According to N12, Sc6Zn4CdSi (space group Cmmm) (remark: doubtful: it includes the strain energy of another functional's geometry) has an energy of mixing from Sc6Zn5Si and Sc6Cd5Si in the Cmmm structure of 9.407 meV/atom.

At the MACE-MPA-0 (machine-learned potential) level, a neutral O interstitial in Cd7ZnSe5Te3 (space group P3m1) (48-atom cell, from the pure elements) shows a defect formation energy of -0.19 eV.

According to PBEsol, a Ca-for-Mg substitution (next to 2 Au, 4 Mg and 6 Pt) in Mg6Pt5Au (space group P2/m) (1-in-12 replacement) has a density of states within about 0.4 eV of the Fermi level of 0.253 states/eV per atom.

According to HSE06+D3(BJ), Nb2V2S5Te3 (space group Pm) has a largest spin moment on one atom of 1.700 μB.